Simulation summary

r2SCAN run on trigonal YSi5 (P3, trigonal) finished: computed energy band gap = 0.00 eV
HSE06 under pressure (with r²SCAN's cells and pressures) run on rhombohedral Cs2K4CdP2Te (R-3m, rhombohedral) finished: derivative of the minimum direct HSE06 bandgap with respect to ln V = -2.72 eV
rev-vdW-DF2 run on trigonal GaSnSe2 (P3m1, trigonal) finished: crystallographic density Dx = 5.07 g/cm³, formation energy ΔEcp relative to the most competing phases = 72 meV/atom
r²SCAN+DMFT at 600 K with a fixed double counting, paramagnetic run on monoclinic HfFeAlH (C2/m, monoclinic), double counting: fixed, bands: r2scan, kelvin: 600 finished: band gap of the paramagnetic state from DMFT = 0.0 eV, maximum persistent local magnetic moment along one axis in the paramagnetic state (DMFT) = 0.98 μ_B, maximum instantaneous local moment along a single axis (DMFT) = 1.93 μ_B
r2SCAN run on orthorhombic Y6Ni2Ag (Immm, orthorhombic), (100) surface plane, spin-paired calculation (remark: perhaps lowered by a distortion) finished: E_surf = 1.08 J/m2
r²SCAN+U run on monoclinic Fe3O2F5 (Cc, monoclinic) finished: average volume per atom = 11.2 A^3/atom
r2SCAN run on polar orthorhombic ZrO2 finished: magnetic moment = 0.00 Bohr magnetons per atom
r2SCAN run on hexagonal ScNbFe3Ge (P63mc, hexagonal) finished: average volume per atom = 14.3 A^3/atom
r2SCAN run on tetragonal GaRuO4 (I41md, tetragonal) finished: computed smallest direct gap = 0.15 eV
r²SCAN+U+rVV10 run on monoclinic TiSbO3(CO2) (Cm, monoclinic) finished: crystallographic density Dx = 3.38 g/cm³, formation energy ΔEcp relative to the most competing phases = 144 meV/atom
r2SCAN run on BaHg2(AsO4)2 (R-3) finished: magnetic moment = 0.00 Bohr magnetons per atom
r2SCAN run on ZnBe5N4 (P3m1) finished: heat of formation = -0.96 eV per atom
r2SCAN run on hexagonal SrCu3O3 (P6122, hexagonal) finished: average volume per atom = 14.6 A^3/atom
r2SCAN run on orthorhombic Ta20Os7Au3 (Amm2, orthorhombic), (100) surface plane finished: E_surf = 2.90 J/m2
r2SCAN run on triclinic Cu2Ti2O5 (P-1, triclinic) finished: heat of formation = -2.35 eV per atom
r2SCAN run on ZnScNb2N5 (Cm) finished: average volume per atom = 12.4 A^3/atom
r2SCAN run on MnFe2Pd (Immm), (010) surface finished: WF = 4.37 eV
r²SCAN+U run on orthorhombic NiScO3 (Cmcm, orthorhombic) finished: magnetic moment = 0.00 Bohr magnetons per atom
r2SCAN run on HfFe (Pm-3m) finished: average volume per atom = 15.4 A^3/atom
r²SCAN+U run on orthorhombic Zn4TiO5 (Cmc21, orthorhombic) finished: crystallographic density Dx = 5.60 g/cm³, formation energy ΔEcp relative to the most competing phases = 50 meV/atom, Fermi-level density of states = 0.03 per eV per atom
r2SCAN run on orthorhombic La4Mn8GeSi3C4 (Pmm2, orthorhombic) finished: maximum atomic magnetic moment μ_max = 2.93 μ_B, spontaneous magnetization = 0.00 T, abs((N_↑ − N_↓)/(N_↑ + N_↓)) at EF = 6 %, energy advantage of parallel spin alignment over the best alternative arrangement = -140.7 meV per magnetic atom
optB86b-vdW run on triclinic AuSe3 (P-1, triclinic) finished: computed energy band gap = 0.00 eV
r²SCAN+rVV10 run on monoclinic Y4As2Se3 (Cc, monoclinic) finished: heat of formation = -2.00 eV per atom
HSE06 run on triclinic C8HS (P1, triclinic) finished: computed smallest direct gap = 0.13 eV
optB86b-vdW run on trigonal BiBr (P-3m1, trigonal) finished: crystallographic density Dx = 5.26 g/cm³, formation energy ΔEcp relative to the most competing phases = 261 meV/atom, Fermi-level density of states = 0.00 per eV per atom
r²SCAN+rVV10 run on cubic K8LiV4Mn3H24 (Pm-3m, cubic) finished: crystallographic density Dx = 2.49 g/cm³, formation energy ΔEcp relative to the most competing phases = 46 meV/atom, cohesive energy = 2.63 eV per atom, Fermi-level density of states = 0.11 per eV per atom
PBEsol run on cubic RbRh2F6 (Fd-3m, cubic), (111) surface plane, alternative termination finished: E_surf = 0.28 J/m2
r2SCAN run on monoclinic Nb2N3 (P21/c, monoclinic), spin-paired calculation finished: shear modulus = 101 GPa, E = 273 GPa
r2SCAN run on triclinic Cu5Ti6Ta6O29(OH) (P1, triclinic) finished: magnetic moment = 0.00 Bohr magnetons per atom
r²SCAN+U+rVV10 run on triclinic CuFeO(OH)F2 (P1, triclinic) finished: average volume per atom = 9.4 A^3/atom
r2SCAN run on monoclinic BaLaNbO5 (P21/c, monoclinic) finished: average volume per atom = 15.3 A^3/atom
r²SCAN+U+rVV10 run on tetragonal FeAl2O4 (I41/amd, tetragonal) finished: magnetic moment = 0.00 Bohr magnetons per atom